DFT results

HLE17 run on SrMgSbH [P3m1] finished: harmonic mean of the directional hole effective masses = 0.677 m_e
DFT-PBEsol run on Ga₂Al₂TeSe₅ [P1] finished: harmonic mean of the directional hole effective masses = 0.521 m_e, Hill-averaged shear modulus G_H = 19.05 GPa, Hill Young's modulus E_H = 46.99 GPa, maximum zone-centre vibrational frequency of the computational cell = 399.2 cm⁻¹, mixing enthalpy with respect to Cc GaAlSe₃ and Cc GaAlTe₃ = 1.999 meV atom⁻¹, Poisson's ratio (Hill) = 0.233
DFT-HSE06 run on Zn₆Se₅O [P31m] finished: harmonic mean of the directional hole effective masses = 0.351 m_e
PBEsol+D3 run on CdZn₄Te₅ [R3m] finished: harmonic mean of the directional hole effective masses = 0.260 m_e
DFT-r2SCAN run on LiCd₂AlSe₄ [I4̄] finished: harmonic mean of the directional hole effective masses = 0.472 m_e
DFT-PBEsol run on BaCaBO₃F [P6̄] finished: harmonic mean of the directional hole effective masses = 1.676 m_e, Hill-averaged shear modulus G_H = 31.34 GPa, Hill Young's modulus E_H = 82.87 GPa, C11 = 109.0 GPa, C12 = 60.08 GPa
mBEEF run on BaCaZnBiAs [Cmc2₁] (remark: doubtful: the gap is so narrow that the bands may be inverted) finished: harmonic mean of the directional hole effective masses = 0.210 m_e
TASK run on Sr2P2O2S3 [C2/m] finished: harmonic mean of the directional hole effective masses = 0.355 m_e
optB86b-vdW run on I₈Br₃Cl [P1] (remark: doubtful) finished: harmonic mean of the directional hole effective masses = 0.767 m_e
DFT-r2SCAN run on Bi₂TeS₃ [P1] finished: harmonic mean of the directional hole effective masses = 0.543 m_e, Hill-averaged shear modulus G_H = 7.18 GPa, Hill Young's modulus E_H = 18.94 GPa, maximum zone-centre vibrational frequency of the computational cell = 470.8 cm⁻¹, Poisson's ratio (Hill) = 0.319, v_L (polycrystal) = 2.166 km s⁻¹
mBJ+SOC run on RbLiZnTe₂ [P3m1] finished: harmonic mean of the directional hole effective masses = 0.578 m_e
TASK run on CsGaSe₂ [C2] (remark: doubtful) finished: harmonic mean of the directional hole effective masses = 1.859 m_e
DFT-r2SCAN run on La2Al2O2Se3S [Pmc21] finished: harmonic mean of the directional hole effective masses = 0.534 m_e
DFT-PBEsol run on Y₂Tl₂Te₃S [Cm] finished: harmonic mean of the directional hole effective masses = 0.387 m_e, Hill-averaged shear modulus G_H = 21.88 GPa, Hill Young's modulus E_H = 54.66 GPa, maximum zone-centre vibrational frequency of the computational cell = 226.9 cm⁻¹, mixing enthalpy with respect to R3̄m YTlTe₂ and R3̄m YTlS₂ = 11.79 meV atom⁻¹, Poisson's ratio (Hill) = 0.249
DFT-r2SCAN run on MgCdZnTe₃ [Imm2] finished: harmonic mean of the directional hole effective masses = 0.314 m_e
r²SCAN+SOC run on RbHgAuS₂ [Cmme] finished: harmonic mean of the directional hole effective masses = 0.762 m_e
DFT-PBEsol run on LuScTa₂O₈ [C2] finished: harmonic mean of the directional hole effective masses = 2.081 m_e, Hill-averaged shear modulus G_H = 72.39 GPa, Hill Young's modulus E_H = 190.6 GPa, Poisson's ratio (Hill) = 0.317, v_L (polycrystal) = 5.567 km s⁻¹
DFT-PBEsol run on LaYBi₂O₄Se₂ [Amm2] finished: harmonic mean of the directional hole effective masses = 0.654 m_e, Hill-averaged shear modulus G_H = 35.03 GPa, Hill Young's modulus E_H = 91.87 GPa, maximum zone-centre vibrational frequency of the computational cell = 540.6 cm⁻¹, mixing enthalpy with respect to I4mm LaBiO₂Se and I4mm YBiO₂Se = 2.235 meV atom⁻¹, Poisson's ratio (Hill) = 0.311
r²SCAN+D3(BJ)-ATM run on InGa₄P₅ [Imm2] finished: harmonic mean of the directional hole effective masses = 0.261 m_e
r²SCAN+rVV10 run on ZrPt₃S₈ [P3̄m1] finished: harmonic mean of the directional hole effective masses = 1.446 m_e
DFT-r2SCAN run on Na₂H₂Cl₃F [Pm] (remark: doubtful) finished: harmonic mean of the directional hole effective masses = 2.511 m_e
DFT-HSE06 run on Al₄InNAs₄ [Imm2] finished: harmonic mean of the directional hole effective masses = 0.349 m_e, mixing enthalpy with respect to Imm2 In₅NAs₄ and Imm2 Al₅NAs₄ = -22.05 meV atom⁻¹
vdW-DF-C09 run on Zn₂AsBr [I4̄2d] finished: harmonic mean of the directional hole effective masses = 0.719 m_e
DFT-PBEsol run on Y₂TeH₄ [R3̄m] finished: harmonic mean of the directional hole effective masses = 0.106 m_e, Hill-averaged shear modulus G_H = 58.50 GPa, Hill Young's modulus E_H = 141.4 GPa, C11 = 174.4 GPa, C12 = 41.64 GPa